First-principles data

| Formula | System | Functional | Remark | Bader charge of the reacting O atom at the transition state [e] | Bader charge of the reacting Si atom at the transition state [e] | Bader charge of the reacting F atom at the transition state [e] | Bader charge of the reacting H atom at the transition state [e] |
|---|---|---|---|---|---|---|---|
| amorphous SiO2 with 1.4 free OH per nm² | etch step (*O)2SiF2 + HF(g) → (*O)SiF3 + *OH (HF breaking the Si-O back bond; once the site has reacted with 1 HF), at the Si that starts bonded to F at 1.58, F at 1.58, O at 1.59 and O at 1.60 Å, whose 1.60 Å bond breaks, 1.45 nm² cell | r²SCAN+rVV10 | one patch of a glass that a learned potential made; one site of one small amorphous model; the surface is metastable, as it has a lower form; charges from the smooth valence density | -1.57 | 3.28 | -0.79 | 0.70 |